DFT results

With EAM (force field), we obtain for Zr3TiPd12 intermetallic (#164) an aggregate shear-wave velocity VS of 1.718 km/s and an elastic Debye temperature θD of 226.5 K.
Calculations on Rh4Cu2Ag3 intermetallic (#71) with PET-OMAD-S (machine-learned potential) yield an aggregate shear-wave velocity VS of 2.235 km/s and an elastic Debye temperature θD of 310.2 K.
Calculations on Au8SiGeO8 (P-4) with r2SCAN meta-GGA yield an aggregate shear-wave velocity VS of 1.071 km/s.
With r2SCAN meta-GGA, we obtain for BeCd4Se2S3 (C2) an aggregate shear-wave velocity VS of 2.103 km/s and an elastic Debye temperature θD of 243.8 K.
Calculations on scandium gallium fluoride (Sc2GaF9) (#164) with DFT (PBEsol) yield an aggregate shear-wave velocity VS of 3.937 km/s and an elastic Debye temperature θD of 527.5 K.
With PET-MAD-S 1.6 (machine-learned potential), we obtain for Y6Au4AlGa intermetallic (#139) an aggregate shear-wave velocity VS of 1.895 km/s and an elastic Debye temperature θD of 221.7 K.
Calculations on CrMoPt2Ni12 intermetallic (#65) with SevenNet-l3i5 (machine-learned potential) yield an aggregate shear-wave velocity VS of 2.444 km/s and an elastic Debye temperature θD of 360.7 K.
Calculations on BaLa3TeS3 (#74) with SevenNet-l3i5 (machine-learned potential) yield an aggregate shear-wave velocity VS of 2.171 km/s and an elastic Debye temperature θD of 234.6 K.
Calculations on Li2TlCl3 (Immm) with DFT (PBEsol) yield an aggregate shear-wave velocity VS of 1.774 km/s and an elastic Debye temperature θD of 211.6 K.
With PET-OMAD-S (machine-learned potential), we obtain for Zr2HfNbSi4Bi4 (#107) an aggregate shear-wave velocity VS of 2.666 km/s and an elastic Debye temperature θD of 321.8 K.
Calculations on In3Bi3Te5Se (#8) with DFT (PBEsol) yield an aggregate shear-wave velocity VS of 1.431 km/s and an elastic Debye temperature θD of 149.5 K.
Calculations on Zn7S3TeSe3 (Cm) with Stillinger-Weber (force field) yield an aggregate shear-wave velocity VS of 2.594 km/s and an elastic Debye temperature θD of 306.6 K.
Calculations on Ba4Sb3As (P1) with PET-OMat-S (machine-learned potential) yield an aggregate shear-wave velocity VS of 1.643 km/s and an elastic Debye temperature θD of 160.0 K.
With PET-OMAD-S (machine-learned potential), we obtain for CdCuSi2P4 (I-4) an aggregate shear-wave velocity VS of 2.754 km/s and an elastic Debye temperature θD of 345.0 K.
Calculations on Mg2Y2AgAu3 intermetallic (#107) with MACE-MPA-0 (machine-learned potential) yield an aggregate shear-wave velocity VS of 1.747 km/s and an elastic Debye temperature θD of 210.6 K.
With PET-OMat-S (machine-learned potential), we obtain for Ru6Co6Cu3Ni intermetallic (#42) an aggregate shear-wave velocity VS of 2.885 km/s and an elastic Debye temperature θD of 416.3 K.
Calculations on CsTl2NbTe3Se (Cm) with PET-OMat-S (machine-learned potential) yield an aggregate shear-wave velocity VS of 0.997 km/s and an elastic Debye temperature θD of 96.84 K.
Calculations on AuAlSeS (#8) with HISS yield an aggregate shear-wave velocity VS of 2.135 km/s and an elastic Debye temperature θD of 259.0 K.
Calculations on HfTi2Te3 (P-62c) with PET-OMat-S (machine-learned potential) yield an aggregate shear-wave velocity VS of 2.729 km/s and an elastic Debye temperature θD of 319.8 K.
Calculations on Pd5Ag2Au intermetallic (#65) with EAM (force field) yield an aggregate shear-wave velocity VS of 1.788 km/s and an elastic Debye temperature θD of 241.6 K.
Calculations on Sr3CaGe2O8 (#38) with rigid-ion Morse (force field) yield an aggregate shear-wave velocity VS of 3.482 km/s and an elastic Debye temperature θD of 494.7 K.
Calculations on Ti6Fe2Co3Ir intermetallic (#107) with PET-OMat-S (machine-learned potential) yield an aggregate shear-wave velocity VS of 2.913 km/s and an elastic Debye temperature θD of 408.0 K.
With DFT (PBEsol), we obtain for NbFe3Ga2 intermetallic (#164) an aggregate shear-wave velocity VS of 3.426 km/s and an elastic Debye temperature θD of 494.0 K.
With DFT (PBEsol), we obtain for BeHg2ZnSeTe3 (#6) an aggregate shear-wave velocity VS of 1.712 km/s and an elastic Debye temperature θD of 188.1 K.
With r2SCAN meta-GGA, we obtain for MgTa2Se2S2 (#58) an aggregate shear-wave velocity VS of 2.736 km/s and an elastic Debye temperature θD of 336.7 K.
Calculations on V4Fe5Ga intermetallic (#123) with DFT (PBEsol) yield an aggregate shear-wave velocity VS of 3.177 km/s and an elastic Debye temperature θD of 472.1 K.
With PET-OMat-S (machine-learned potential), we obtain for Fe9Al8In4 intermetallic (#1) an aggregate shear-wave velocity VS of 3.070 km/s and an elastic Debye temperature θD of 413.7 K.
Calculations on NiPt7Al4 intermetallic (#6) with r2SCAN meta-GGA yield an aggregate shear-wave velocity VS of 2.083 km/s and an elastic Debye temperature θD of 288.4 K.
With PET-OMat-S (machine-learned potential), we obtain for Zr4TiC4N (#44) an aggregate shear-wave velocity VS of 4.962 km/s and an elastic Debye temperature θD of 706.5 K.
Calculations on RuCo3Ni2Cu2 intermetallic (#2) with SevenNet-l3i5 (machine-learned potential) yield an aggregate shear-wave velocity VS of 2.835 km/s and an elastic Debye temperature θD of 420.3 K.
Calculations on Co4Pd3Pt2Ni4 intermetallic (#8) with PET-OMat-S (machine-learned potential) yield an aggregate shear-wave velocity VS of 2.535 km/s and an elastic Debye temperature θD of 361.3 K.
Calculations on Mg2AlGa3S4Se4 (P1) with PET-OMAD-S (machine-learned potential) yield an aggregate shear-wave velocity VS of 2.319 km/s and an elastic Debye temperature θD of 269.1 K.